Simulation summary

Task: estimate the PBE0-D3(BJ) result for gaseous AgCl(C2H4).
Answer: Ag-Cl distance (centre to ligand) 2.275 Å, Ag-C distance (centre to ligand) 2.251 Å, intrinsic atomic orbital charge on the central Ag 0.64 e and Bader charge on the central Ag 0.48 e

Q: What does PBE0-D3(BJ) give for gaseous AgCl(SMe2)?
A: The Ag-Cl distance (centre to ligand) is 2.280 Å, the Ag-S distance (centre to ligand) is 2.365 Å, the intrinsic atomic orbital charge on the central Ag is 0.47 e and the Bader charge on the central Ag is 0.41 e.

Task: estimate the ωB97X-D3(BJ) result for gaseous AgCl(CO)⁻ (doublet, anion of: carbonylchlorosilver).
Answer: Ag-Cl distance 2.378 Å, Ag-C distance 2.106 Å and C-Ag-Cl angle 172 degrees

Q: What does PBE0-D3(BJ) give for gaseous AgCl(N2)?
A: The Ag-Cl distance (centre to ligand) is 2.259 Å, the Ag-N distance (centre to ligand) is 2.097 Å, the intrinsic atomic orbital charge on the central Ag is 0.59 e and the Bader charge on the central Ag is 0.56 e.

Task: estimate the PBE0-D3(BJ) result for gaseous AgCl(NH3).
Answer: Ag-Cl distance (centre to ligand) 2.271 Å, Ag-N distance (centre to ligand) 2.158 Å, intrinsic atomic orbital charge on the central Ag 0.50 e and Bader charge on the central Ag 0.45 e

Task: estimate the PBE0-D3(BJ) result for gaseous AgCl(PH3).
Answer: Ag-Cl distance (centre to ligand) 2.280 Å, Ag-P distance (centre to ligand) 2.313 Å, intrinsic atomic orbital charge on the central Ag 0.49 e and Bader charge on the central Ag 0.37 e